First-principles data

Formula & Space group & Functional & Bulk modulus K [GPa] & lab value \\
\hline
alpha-GeTe & R3m & AM05, Reuss's bound, as under hydrostatic pressure & 37 & bulk modulus 49.9 GPa \\